First-principles data

Within r2SCAN meta-GGA, a neutral C vacancy in 6H-SiC (P63mc) (site 2b at 1/3 2/3 0.04, C-rich) is found to have a change in total magnetic moment of 0.0 μB. MnFe₂Al₃ (Pmmm) was studied in r2SCAN meta-GGA, where its Mn-3d N(E_F) per eV per Mn atom equals 0.47, its Fe-3d N(E_F) per eV per Fe atom equals 0.58 and its Al-3p N(E_F) per eV per Al atom equals 0.16. Within r2SCAN meta-GGA, Cu3Zn(OH)6Cl2 (R-3m) (at 300 K) is found to have a heat-capacity-weighted anharmonic phonon linewidth as a percentage of frequency of 2.2. Within r2SCAN meta-GGA, filled skutterudite LaFe₄As₁₂ is found to have a magnetic Curie temperature of 46 K, a mean-field estimate of the ordering temperature of 51 K and a Weiss constant θ of 51 K. In experiments on it, the Curie temperature is 5.2 K (filled skutterudite, polycrystal, resistivity and magnetization). Within r²SCAN + spin-orbit coupling, Cr₂AlC MAX phase is found to have a MCA constant of 0.0031 MJ/m³ and a magnetic anisotropy ΔE of 0.0004 meV per magnetic atom. Within r2SCAN meta-GGA, AcIrZn (P6₃/mmc) is found to have a V_zz at the Ir nucleus of 19.4 ×10²¹ V/m², an asymmetry parameter η of the Ir EFG tensor of 0.00, a magnitude of the Ir quadrupole coupling constant of 382 MHz and a position of the highest-frequency peak in the iridium NQR spectrum of 191 MHz. P on In's site in zinc-blende InP (F-43m) was studied in HSE06 hybrid DFT, where its zero-phonon line (ZPL) for hole capture at q = +1 equals 0.89 eV, its Franck–Condon shift for hole capture at charge +1 equals 0.31 eV, its mean phonon energy ħω for hole capture at q = +1 equals 31 meV, its lower limit of the Huang-Rhys parameter for hole capture at q = +1 equals 10.0, its classical nonradiative hole-trapping barrier (defect charge +1 before capture) equals 0.28 eV and its PL band maximum ħω_max for radiative capture of a VBM hole in charge state +1 equals 0.58 eV. The 197Au Mössbauer resonance in Pd₈Au₂Sn (C2/m) was studied in r2SCAN meta-GGA, where its Mössbauer quadrupole splitting of gold equals 0.10 mm/s, its V_zz at the Au nucleus equals 0.86 ×10²¹ V/m² and its asymmetry parameter η of the Au EFG tensor equals 0.85. Within r²SCAN with HSE06 band edges, an iron dopant on a magnesium site in Mg₂Ge₃O₈ (C2/m) (in the growth that favours it most) is found to have a charge-state 0 formation energy (E_F at the VB maximum) of 0.32 eV. Ba2IrGe (Cm) was studied in r²SCAN+rVV10, where its magnetic moment equals 0.00 Bohr magnetons per atom. Within r2SCAN meta-GGA, Mg5Pd6Au (Immm) is found to have a V_zz at the Au nucleus of -9.33 ×10²¹ V/m², an asymmetry parameter η of the Au EFG tensor of 0.21, a magnitude of the Au quadrupole coupling constant of 123 MHz and a position of the highest-frequency peak in the gold NQR spectrum of 62.1 MHz. Within r²SCAN+rVV10 with HSE06 band edges, monoclinic Al₂O₃ (100)/PdSe₂ (001) is found to have a conduction band offset (film relative to the substrate) of 3.41 eV. Bi₂Te₃ (0001)/K₂MgH₄ (001) was studied in r²SCAN+rVV10 with HSE06 band edges, where its valence band offset (film relative to the substrate) equals -0.11 eV and its conduction band offset (film relative to the substrate) equals -4.57 eV. O on S's site in Dy2OS2 (P21/c) (site 4e at 0.18 0.63 0.58, in the growth that favours it most) was studied in r²SCAN with HSE06 band edges, where its charge-state +1 formation energy (E_F at the VB maximum) equals 1.16 eV and its charge-state 0 formation energy (E_F at the VB maximum) equals 1.43 eV. Within r²SCAN+rVV10, C2/m As2Te3(100) on Cm B4C(010) is found to have a W_sep of 1.69 J/m^2 and an interface dipole of -0.07 eV. Within r2SCAN meta-GGA, Y₆MnGa₂ (P-62m) is found to have a universal anisotropy index (5G_V/G_R + K_V/K_R − 6) of 0.71. Within r2SCAN meta-GGA, WIrP (Pnma) is found to have a V_zz at the Ir nucleus of 9.48 ×10²¹ V/m², an asymmetry parameter η of the Ir EFG tensor of 0.75, a magnitude of the Ir quadrupole coupling constant of 187 MHz and a position of the highest-frequency peak in the iridium NQR spectrum of 102 MHz. Within r2SCAN meta-GGA, the 193Ir Mössbauer resonance in Nb₃Ru₂Ir (Cmmm) is found to have a Mössbauer quadrupole splitting of iridium of 0.85 mm/s, a V_zz at the Ir nucleus of 5.50 ×10²¹ V/m² and an asymmetry parameter η of the Ir EFG tensor of 0.03. BiTeBr/BiOBr bilayer was studied in HSE06 with a spin-orbit shift, where its computed bandgap of the bottom layer equals 3.008 eV and its computed bandgap of the top layer equals 1.226 eV. CeCu₂Si₂ (I4/mmm) was studied in vdW-DF-cx, where its spin moment per Ce atom equals 0.00 μB. In the lab, CeCu2Si2 (I4/mmm) shows an ordered moment of 0.1 μB (for Ce, spin-density wave, stoichiometric, approximate, neutron scattering). Au₂Zn₅ (C2/c) was studied in r2SCAN meta-GGA, where its V_zz at the Au nucleus equals -9.19 ×10²¹ V/m², its asymmetry parameter η of the Au EFG tensor equals 0.66, its magnitude of the Au quadrupole coupling constant equals 122 MHz and its position of the highest-frequency peak in the gold NQR spectrum equals 65.0 MHz. Within HSE06 hybrid DFT, interstitial H in zinc-blende GaAs (F-43m) is found to have a transition level (+1/−1) above E_v of 0.90 eV and a transition level (+1/−1) below E_c of 0.45 eV. Sr5NbN4F2 (Amm2) was studied in r2SCAN meta-GGA, where its c-axis hole effective mass equals 0.86 m_e, its b-axis hole mass m_h,b equals 1.2 m_e and its a-axis hole effective mass equals 5.0 m_e. Ti₆Ir₂N (C2/m) was studied in r2SCAN meta-GGA, where its V_zz at the Ir nucleus equals 8.71 ×10²¹ V/m², its asymmetry parameter η of the Ir EFG tensor equals 0.67, its magnitude of the Ir quadrupole coupling constant equals 172 MHz and its position of the highest-frequency peak in the iridium NQR spectrum equals 92.2 MHz.